compound & space group & system & method & remark & result \\
\hline
FrVTe$_{2}$ & C2/c & - & r²SCAN & - & unit-cell parameter a 8.362 Å; b 13.92 Å; lattice constant c 6.425 Å; crystal density 5.107 g/cm3; average distance from each atom to its closest neighbor 2.966 Å; β angle of the conventional unit cell 113.0 deg \\
PtPd$_{2}$Ge$_{4}$ & R$\bar{3}$m & (11$\bar{2}$0) surface, 9.8 Å film & SevenNet-l3i5 (machine-learned potential) & - & surface energy per unit area 0.66 J/m^2 \\
Co$_{2}$Ni$_{3}$ & I4/mmm & (110) surface, 6.9 Å film & EAM (force field) & - & surface energy per unit area 2.69 J/m^2 \\
Ga$_{2}$AlN$_{3}$ & Cc & $\mathrm{Cd_{Al}}$ center, 1 in 6 & r2SCAN+rVV10 & - & total magnetic moment per cell 1 μ_B; largest on-site spin moment 0.189 μ_B \\
PtAg$_{5}$ & - & slab cut parallel to the (10$\bar{1}$0) plane, about 13 Å thick ({11-20} on the underlying hexagonal axes) & HSE06 & - & average DOS within approximately ±0.2 eV of the Fermi level 0.227 states/eV per atom \\
Hg2SeTe & Pmn21 & (100) surface, 9.0 Å film & HSE06 & - & conduction band minimum below the vacuum level 4.27 eV \\
Y4CN & Imma & (110) surface, 10.0 Å film & HSE06 & - & average DOS within approximately ±0.2 eV of the Fermi level 0.538 states/eV per atom \\
SrGa$_{2}$B$_{2}$O$_{7}$ & Cmcm & $\mathrm{N_{O}}$ center (site 4 of 4), 7.14% N & HSE06 & - & theoretical largest energy gap near the Fermi level 2.504 eV; theoretical HOMO-LUMO energy gap ΔE$_{HL}$ 2.396 eV; total magnetic moment per cell 1 μ_B; largest on-site spin moment 0.491 μ_B \\
LaYBi & I4/mmm & - & r²SCAN & - & average DOS within approximately ±0.4 eV of the Fermi level 0.918 states/eV per atom \\
Cd4Hg2MgZnTe8 & P1 & - & AM05 & doubtful: it includes the strain energy of another functional's geometry & ΔH$_{mix}$ relative to Cd$_{2}$HgZnTe$_{4}$ (Cm) and Cd$_{2}$HgMgTe$_{4}$ (Cm) 0.523 meV atom⁻¹ \\
V$_{8}$W$_{5}$ & R$\bar{3}$m & neutral $\mathrm{Vac_{V}}$ center (14-fold site), 52-atom cell & r²SCAN & - & average DOS within approximately ±0.4 eV of the Fermi level 0.817 states/eV per atom \\
Ba$_{2}$HgPSb & P$\bar{1}$ & neutral $\mathrm{V_{Hg}}$ center, 30-atom cell, from the pure elements & WC & doubtful: it includes the strain energy of another functional's geometry & ΔE$_{f}$ 1.58 eV \\
CsGeO6I & P312 & neutral O vacancy, 27-atom cell, from the pure elements & SCAN+rVV10 & doubtful: it includes the strain energy of another functional's geometry & ΔE$_{f}$ 1.76 eV \\
KAgF$_{4}$ & I4/mcm & $\mathrm{Hg_{Ag}}$ center, 1 in 4 & PBEsol+SOC & - & total magnetic moment per cell 0.983 μ_B; largest on-site spin moment 0.312 μ_B; largest orbital moment magnitude on any atom 0.058 μ_B \\
CaNiPN & P4/nmm & (100) surface, 10.9 Å film & v2-sregTM & - & electron work function 3.37 eV \\
SrAu$_{3}$Ag$_{2}$ & P6/mmm & $\mathrm{Li_{Au}}$ center, 1 in 18 & r2SCAN+D4+SOC & - & average DOS within approximately ±0.4 eV of the Fermi level 0.354 states/eV per atom \\
AuCu5 & P-62m & - & r²SCAN & - & unit-cell parameter a 4.524 Å; lattice constant c 4.251 Å; crystal density 11.34 g/cm3; average distance from each atom to its closest neighbor 2.575 Å; shortest interatomic contact 2.555 Å \\
CoAsTe & P2$_{1}$3 & - & MACE-MPA-0 (machine-learned potential) & - & isotropic shear modulus μ (Hill approximation) 71.67 GPa; Young's modulus E in the Hill approximation 176.7 GPa; stiffness matrix element C11 219.7 GPa; stiffness matrix element C12 55.40 GPa; stiffness matrix element C44 65.42 GPa; Voigt-Reuss-Hill Poisson ratio ν$_{VRH}$ 0.233 \\
Co6BSn2 & Fm-3m & (111) surface, 8.6 Å film & SevenNet-0 (machine-learned potential) & - & surface energy per unit area 1.42 J/m^2 \\
In$_{2}$BiTe & R$\bar{3}$m & neutral $\mathrm{Bi_{In}}$ center, 28-atom cell, from the pure elements & PBEsol & - & ΔE$_{f}$ 0.14 eV \\
LaFeAl2O6 & R3 & F substituting for O (site 1 of 2), 16.7% F & r²SCAN & not the ground state & unit-cell parameter a 5.276 Å; lattice constant c 13.16 Å; avg. dopant–NN distance (3 neighbors) 2.202 Å; relative change in volume per atom 2.692 % \\
MgNi$_{6}$In$_{5}$ & C2/m & (100) surface, 13.1 Å film & SevenNet-l3i5 (machine-learned potential) & - & surface energy per unit area 0.76 J/m^2 \\
AgInP2Se6 & P-31c & sheet, 1 layer & HSE06+D3 & - & cleaving energy 0.21 J/m^2 \\
La$_{2}$AgCu & Pmn2$_{1}$ & - & SG4 & - & average DOS within approximately ±0.4 eV of the Fermi level 0.967 states/eV per atom \\
CuAlGe & F$\bar{4}$3m & (110) surface, 10.1 Å film & TM & - & theoretical energy gap 0.00 eV \\
Zr$_{2}$Ru$_{3}$NiGe$_{3}$ & Amm2 & - & r²SCAN & - & volume per atom 15.6 A^3/atom \\
PtPd$_{3}$Bi$_{8}$ & R$\bar{3}$ & $\mathrm{Ge_{Bi}}$ center (next to 1 Bi and 3 Pd), 1 in 16 & r²SCAN & - & unit-cell parameter a 9.432 Å; lattice constant c 11.88 Å; avg. dopant–NN distance (4 neighbors) 2.665 Å; relative change in volume per atom -1.799 % \\
LaAuZn$_{2}$Ge & I4mm & $\mathrm{Ni_{Au}}$ center, 1 in 5 & PBEsol & - & average DOS within approximately ±0.4 eV of the Fermi level 0.413 states/eV per atom \\
Rb$_{3}$FeO$_{3}$ & C2/m & $\mathrm{Ni_{Fe}}$ center, 1 in 4 & r2SCAN+rVV10 & doubtful: it includes the strain energy of another functional's geometry & energy of substitution 1.94 eV \\
Mo4Pt3Ag & Cmm2 & neutral Ag vacancy, 32-atom cell & HSE06 & - & average DOS within approximately ±0.4 eV of the Fermi level 0.515 states/eV per atom \\
CuFe$_{2}$Ge$_{2}$ & Pmma & - & HSEsol & - & average DOS within approximately ±0.4 eV of the Fermi level 0.287 states/eV per atom; spin polarization near the Fermi level -18.55 %; largest on-site spin moment 2.709 μ_B \\
YHBr$_{2}$ & R3m & neutral $\mathrm{V_{H}}$ center, 28-atom cell, from the pure elements & PET-OMat-S+D3(BJ) (machine-learned potential) & - & ΔE$_{f}$ 1.23 eV \\